DFT results

We ran r2SCAN meta-GGA on the (10-10) surface plane of hexagonal GdAuSn (#186) (top layer a half-occupied layer of Gd, then AuSn) and found that its surface energy is 1.35 J/m².
We ran r2SCAN meta-GGA on the (100) surface plane of rock salt thorium monocarbide (top layer ThC, then ThC) and found that its surface energy is 0.88 J/m².
We ran r2SCAN meta-GGA on the (101) surface plane of tetragonal Pd5ZnP (#123) (top layer a half-occupied layer of Pd, then Pd and Pd) and found that its surface energy is 1.51 J/m².
When the (111) surface plane of double perovskite Ba2YSbO6 (#225) (top layer a half-occupied layer of Y, then BaO3) is calculated with r2SCAN meta-GGA, the surface energy is 1.68 J/m².
We ran r2SCAN meta-GGA on the (210) surface plane of pyrite-type GeN2 (top layer a half-occupied layer of N, then a half-occupied layer of Ge, a half-occupied layer of N and N) and found that its surface energy is 2.64 J/m².
We ran r2SCAN meta-GGA on the (100) surface plane of tetragonal NiPd3 (#123) (top layer a half-occupied layer of Pd, then NiPd) and found that its surface energy is 1.86 J/m².
When the (001) surface plane of tetragonal KMnAs (#129) (top layer K, then As) is calculated with r2SCAN+rVV10 (remark: The ionisation energy lies outside the usual range, so it may be wrong), the surface energy is 0.22 J/m².
When the (100) surface plane of tetragonal Nb3Ga2 (#127) (top layer a half-occupied layer of Nb, then Ga) is calculated with r2SCAN meta-GGA, the surface energy is 2.40 J/m².
When the (10-14) surface of La2FeAlO6 (R-3) (ending in 2 O over La2FeAlO2) is calculated with r2SCAN+U, the surface energy is 1.30 J/m².
When the (010) surface plane of orthorhombic Li2FeBr4 (#65) (top layer a half-occupied layer of FeBr2, then Br) is calculated with r2SCAN+U, the surface energy is 0.17 J/m².
We ran r2SCAN meta-GGA on the (11-22) surface plane of hexagonal Zr5Pb3Sb (#193) (top layer Pb, then 2 Zr) and found that its surface energy is 1.14 J/m².
When the (10-1) surface plane of monoclinic Ca2CrTaO6 (#14) (top layer 2 O, then O) is calculated with r2SCAN+U, the surface energy is 1.60 J/m².
When the (20-1) surface plane of monoclinic CeCoAl (#12) (top layer Ce, then Al) is calculated with r2SCAN meta-GGA, the surface energy is 1.27 J/m².
When the (0001) surface plane of hexagonal TmIr3B2 (#191) (top layer a half-occupied layer of Ir, then TmB2) is calculated with r2SCAN meta-GGA, the surface energy is 2.33 J/m².
When the (100) surface plane of tetragonal LiBeP (#129) (top layer LiBeP, then LiBeP) is calculated with r2SCAN meta-GGA, the surface energy is 0.76 J/m².
When the (010) surface of PbTi2O6 (C2/m) (ending in PbTi2O6 over PbTi2O6) is calculated with r2SCAN meta-GGA, the surface energy is 1.03 J/m².